crystal	system	method	remark	result
α-cristobalite SiO2(101) terminated by 4.9 non-geminal single silanol groups per nm²	reaction O-W(NtBu)2(NMe2)* + OH → O-W(NtBu)2(OH)* + NMe2 (ligand's substitution by a radical; following O-H* + W(NtBu)2(NMe2)2 → O-W(NtBu)2(NMe2)* + HNMe2; the grafted W is bonded to one O of the surface), 1.63 nm² cell	transition-state theory on rev-vdW-DF2//r²SCAN+rVV10	not checked against measurements; depends on whether the radical takes a hydrogen bond; the products lie above the transition state; the surface has already gained unpaired spins	base-10 logarithm of the rate constant (s⁻¹) at 100 °C, with the adsorbed state as the initial state 8.0; base-10 logarithm of the rate constant (s⁻¹) at 200 °C, with the adsorbed state as the initial state 9.2; base-10 logarithm of the rate constant (s⁻¹) at 300 °C, with the adsorbed state as the initial state 10.0; base-10 logarithm of the rate constant (s⁻¹) at 400 °C, with the adsorbed state as the initial state 10.6
otherwise H-passivated Si(001)-(2 × 1) surface	reaction Ga(CH3)2* + H* → GaCH3* + CH4(g) (elimination from an adsorbed fragment; the group's CH3 leaves with the other site's H, and its Ga atom bonds to that site) at the two atoms of one dimer (Si-Ga(CH3)2 and Si-H), 2.36 nm² cell	transition-state theory on HSE06-D3(BJ)//r²SCAN+rVV10	not checked against measurements	log10 of the first-order rate constant for barrier crossing in 1/s at 400 °C -2.1; log10 of the first-order rate constant for barrier crossing in 1/s at 600 °C 1.3; log10 of the first-order rate constant for barrier crossing in 1/s at 800 °C 3.4; log10 of the first-order rate constant for barrier crossing in 1/s at 1000 °C 4.9
bare β-Si3N4(0001)	reaction ZrCl4 → ZrCl3* + Cl* (dissociative adsorption), 1.50 nm² cell	transition-state theory on HSE06-D3(BJ)//r²SCAN+rVV10	r2SCAN+rVV10 missed its lab check on barriers; a higher saddle may lie on the way; other bonds change too	log_10 k(100 °C) for barrier crossing by the adsorbed reactant (k in s⁻¹) -18.3; log_10 k(200 °C) for barrier crossing by the adsorbed reactant (k in s⁻¹) -11.6; log_10 k(300 °C) for barrier crossing by the adsorbed reactant (k in s⁻¹) -7.2; log_10 k(400 °C) for barrier crossing by the adsorbed reactant (k in s⁻¹) -4.1
hydroxylated α-Al2O3(0001), with 15.3 bridging OH per nm²	reaction O-H* + O-Al(iBu)2* → (O)2Al(iBu)* + isobutane (later ligand exchange; following O-H* + Al(iBu)3 → O-Al(iBu)2* + isobutane; the grafted Al is bonded to one O and one OH of the surface), 1.37 nm² cell	transition-state theory on r²SCAN+rVV10	this method missed its lab check on barriers	log10 of the first-order rate constant for barrier crossing in 1/s at 100 °C 3.9; log10 of the first-order rate constant for barrier crossing in 1/s at 200 °C 5.9; log10 of the first-order rate constant for barrier crossing in 1/s at 300 °C 7.1; log10 of the first-order rate constant for barrier crossing in 1/s at 400 °C 8.0
otherwise clean Si(001)-2×1, with its top layer of Ge	reaction AsH* → As* + H* (decomposition of an adsorbed fragment; the group's H moves to a surface Ge atom that is bonded to its site) bridging neighbouring atoms of two dimers in one row (Ge and Ge), 2.36 nm² cell	transition-state theory on r²SCAN+rVV10	this method missed its lab check on barriers	log10 of the first-order rate constant for barrier crossing in 1/s at 400 °C 6.0; log10 of the first-order rate constant for barrier crossing in 1/s at 600 °C 7.5; log10 of the first-order rate constant for barrier crossing in 1/s at 800 °C 8.5; log10 of the first-order rate constant for barrier crossing in 1/s at 1000 °C 9.2
otherwise clean Ge(001)-(2×1) surface	reaction CH3* + H* → CH4(g) (recombinative desorption) at facing atoms of two dimer rows (Ge-CH3 and Ge-H), 2.56 nm² cell	transition-state theory on RPBE//r²SCAN+rVV10	r2SCAN+rVV10 missed its lab check on barriers	log k (base 10, s⁻¹), 300 °C -3.4; log k (base 10, s⁻¹), 400 °C -1.0; log k (base 10, s⁻¹), 500 °C 0.8
GaN(0001) with every outermost Ga singly capped (NH2:NH3 = 3:1)	etch step *Ga + *NH2 + HF(g) + H2O(g) → *Ga-F + H2O(g) + NH3(g) (HF turning NH2 into NH3, with H2O as the proton's relay), 1.05 nm² cell	transition-state theory on rev-vdW-DF2//r²SCAN+rVV10	not checked against measurements; the polar slab has an unscreened field	common logarithm of the elementary-step rate constant in s⁻¹ at 25 °C, referenced to an intermediate -12.2; common logarithm of the elementary-step rate constant in s⁻¹ at 250 °C, referenced to an intermediate -1.2; common logarithm of the elementary-step rate constant in s⁻¹ at 600 °C, referenced to an intermediate 4.7
hydroxylated monoclinic HfO2(-111) surface with terminal and bridging OH densities of 2.3 and 2.3 nm⁻², respectively	reaction O-H* + CoCp(CO)2 → O-Co(CO)2* + CpH (first ligand exchange), 1.31 nm² cell	transition-state theory on HSE06-D3(BJ)//r²SCAN+rVV10	r2SCAN+rVV10 missed its lab check on barriers; a spin crossing wasn't calculated; its electronic state is in doubt; the barrier may be largely the molecule's release from another site; the products lie above the transition state; this method's largest rise lies between other states	base-10 logarithm of the rate constant (s⁻¹) at 100 °C, with the adsorbed state as the initial state -1.3; base-10 logarithm of the rate constant (s⁻¹) at 200 °C, with the adsorbed state as the initial state 1.8; base-10 logarithm of the rate constant (s⁻¹) at 300 °C, with the adsorbed state as the initial state 3.9; base-10 logarithm of the rate constant (s⁻¹) at 400 °C, with the adsorbed state as the initial state 5.3
GaP(110), otherwise clean	reaction CH3* + H* → CH4(g) (recombinative desorption) at two top atoms that face each other across a trough (Ga-CH3 and P-H), 1.25 nm² cell	transition-state theory on HSE06-D3(BJ)//r²SCAN+rVV10	r2SCAN+rVV10 missed its lab check on barriers	log10 of the first-order rate constant for barrier crossing in 1/s at 400 °C 2.5; log10 of the first-order rate constant for barrier crossing in 1/s at 550 °C 4.2; log10 of the first-order rate constant for barrier crossing in 1/s at 700 °C 5.4
GaAs(100)-(2×2) surface whose top layer is As dimers, each with one H	etch step *Ga + *AsH + HF(g) + H2O(g) → *Ga-F + *AsH-H + H2O(g) (HF splitting its H-F bond over Ga and AsH, with H2O as the proton's relay), 1.28 nm² cell	transition-state theory on r²SCAN+rVV10	not checked against measurements	base-10 logarithm of the forward rate constant in s⁻¹ at 25 °C, with the adsorbed state as the initial state -3.5; base-10 logarithm of the forward rate constant in s⁻¹ at 250 °C, with the adsorbed state as the initial state 2.8; base-10 logarithm of the forward rate constant in s⁻¹ at 600 °C, with the adsorbed state as the initial state 6.1